According to r²SCAN, polar orthorhombic (Pca21) Hf0.5Zr0.5O2 with Ga on 6.25% of the cation sites and Ta on 6.25% of the cation sites (stress-free, one quasi-random Hf14Zr14Ga2Ta2O64 cell, uniform polarization reversal with the polar and spacer layers swapping roles) (remark: not checked against measurements) has a total energy change on polarization reversal with the dopant configuration frozen of 8.8 meV per formula unit and a c-axis spontaneous polarization, half the polarization change on switching of 46.5 μC/cm2. At the r²SCAN level, orthorhombic Pca2_1 HfO2 with Gd and Ti on 6.25% and 3.12% of the cation sites and compensating V_O on 1.56% of the O sites (stress-free, one quasi-random Hf29Gd2TiO63 cell, uniform polarization reversal with the polar and spacer layers swapping roles) (remark: not checked against measurements) shows a total energy change on polarization reversal with the dopant configuration frozen of 7.2 meV per formula unit and a c-axis spontaneous polarization, half the polarization change on switching of 47.4 μC/cm2.